DFT results

At the r²SCAN+rVV10 level, polar Pca2₁ HfO2 with cation-site fractions of 3.12% Sc and 3.12% P (unstressed, one Hf30ScPO64 SQS, uniform polarization inversion, polar → tetragonal → reversed polar) (remark: not checked against measurements; the tetragonal structure is distorted) shows a switching barrier of 52.2 meV per formula unit, an energy of the reversed state relative to the start, with the dopants left in place of 1.6 meV per formula unit and a spontaneous polarization (half the charge switched along c) of 48.5 μC/cm². At the LDA level, wurtzite-type GaN with magnesium substituted on 16.7% and tantalum on 8.33% of the cation sites (σ = 0, Ga36Mg8Ta4N48 SQS (one configuration), lowest path found for P reversal of 48 f.u., no constraint on the path) (remark: not checked against measurements) shows a switching barrier of 104.6 meV per formula unit. According to r²SCAN+rVV10, wurtzite-type AlN with calcium substituted on 16.7% and titanium on 16.7% of the cation sites ((0001) film, in-plane biaxial strain +1%, a single quasi-random Al32Ca8Ti8N48 configuration, best (lowest) unconstrained path found for reversing P in 48 f.u.) (remark: not checked against measurements) has a switching barrier of 47.8 meV per formula unit. At the r²SCAN level, wurtzite GaN with Mg on 8.33% of the cation sites and Hf on 8.33% of the cation sites ((0001) film at +2% biaxial strain, one quasi-random Ga40Mg4Hf4N48 cell, uniform polarization reversal through the layered hexagonal structure) (remark: not checked against measurements) shows a switching barrier of 345.9 meV per formula unit, an energy of the reversed state relative to the start, with the dopants left in place of 2.2 meV per formula unit and a spontaneous polarization (half the charge switched along c) of 117.9 μC/cm². According to GGA-PBEsol, wurtzite AlN with Ca on 16.7% of the cation sites and Si on 16.7% of the cation sites ((0001) film at +1% biaxial strain, one quasi-random Al32Ca8Si8N48 cell, lowest unconstrained path found for polarization reversal in 48 formula units) (remark: not checked against measurements) has a switching barrier of 63.2 meV per formula unit. At the LDA level, polar Pca2₁ ZrO2 with cation-site fractions of 6.25% Sr and 6.25% Mo (zero stress, single Zr28Sr2Mo2O64 SQS, homogeneous polarization switching via Pbcm, O ions crossing the cation planes) (remark: not checked against measurements) shows a switching barrier of 108.8 meV per formula unit, an energy of the reversed state relative to the start, with the dopants left in place of 2.4 meV per formula unit and a spontaneous polarization (half the charge switched along c) of 67.3 μC/cm². According to GGA-PBEsol, wurtzite-type AlN with magnesium substituted on 4.17% and germanium on 4.17% of the cation sites (zero external stress, single Al44Mg2Ge2N48 SQS cell, concerted ferroelectric switching via layered hexagonal geometry) (remark: not checked against measurements) has a switching barrier of 201.7 meV per formula unit, an energy of the reversed state relative to the start, with the dopants left in place of 1.4 meV per formula unit and a spontaneous polarization (half the charge switched along c) of 133.4 μC/cm². At the r²SCAN level, polar orthorhombic (Pca21) HfO2 with Ca on 3.12% of the cation sites and Nb on 6.25% of the cation sites (stress-free, one quasi-random Hf29Nb2CaO64 cell, lowest unconstrained path found for polarization reversal in 32 formula units) (remark: not checked against measurements) shows a switching barrier of 60.9 meV per formula unit. According to r²SCAN, wurtzite-type GaN with magnesium substituted on 12.5% and germanium on 12.5% of the cation sites (σ = 0, Ga36Mg6Ge6N48 SQS (one configuration), lowest path found for P reversal of 48 f.u., no constraint on the path) (remark: not checked against measurements) has a switching barrier of 99.5 meV per formula unit. At the HSE06 on r²SCAN+rVV10 geometries level, polar orthorhombic (Pca21) Hf0.75Zr0.25O2 with Ca on 6.25% of the cation sites and compensating vacancies on 3.12% of the O sites (stress-free, one quasi-random Hf23Zr7Ca2O62 cell, uniform polarization reversal with the polar and spacer layers swapping roles) (remark: not checked against measurements) shows a switching barrier of 59.4 meV per formula unit. According to HSE06 on r²SCAN+rVV10 geometries, Be-substituted polar orthorhombic Hf0.5Zr0.5O2 with Be on 3.12% of cation sites and 1.56% of the O sites vacant to compensate it ((111) film with ε_xx = ε_yy = 0% in the film plane, one Zr16Hf15BeO63 SQS supercell, homogeneous reversal, former spacer layers carrying the polarization afterwards and former polar layers acting as spacers) (remark: not checked against measurements) has a switching barrier of 50.0 meV per formula unit. At the HSE06 on r²SCAN+rVV10 geometries level, polar orthorhombic (Pca21) HfO2 with Sc on 12.5% of the cation sites and compensating vacancies on 3.12% of the O sites ((111) film at +2% biaxial strain, one quasi-random Hf28Sc4O62 cell, lowest unconstrained path found for polarization reversal in 32 formula units) (remark: not checked against measurements; the path passes a structure below both polar states) shows a switching barrier of 7.3 meV per formula unit.